Task: estimate the PBE result for LuScGaAlO6 in Cm.
Answer: mean atomic volume 11.4 Å^3/atom

Task: estimate the PBEsol result for LaGaAs (lanthanum gallium arsenide) in I-4m2 (biaxially strained by -2% in the (100) plane).
Answer: mean atomic volume 22.6 Å^3/atom